DFT results

Task: estimate the r²SCAN result for Co3Mn5 (Im-3m).
Answer: net magnetization 1.75 μ_B/atom

Task: estimate the r²SCAN result for MoW6 (R-3).
Answer: net magnetization 0.00 μ_B/atom

Q: What does r²SCAN+rVV10 give for Ge3Si (P-4m2)?
A: The net magnetization is 0.00 μ_B/atom.

Q: What does r²SCAN give for Sc4ZnGa12 (Im-3m)?
A: The net magnetization is 0.00 μ_B/atom.

Task: estimate the HSE06+D3 result for bismuth triazide (P-1).
Answer: net magnetization 0.00 μ_B/atom

Task: estimate the r²SCAN result for O12VY6 (R-3).
Answer: net magnetization 0.05 μ_B/atom

Task: estimate the r²SCAN+rVV10 result for Nb2PdSe6 (C2/m).
Answer: net magnetization 0.00 μ_B/atom

Q: What does r²SCAN+U give for Sr7Cu8NiO16 (Cm) (remark: the magnetic order is undecided)?
A: The net magnetization is 0.06 μ_B/atom.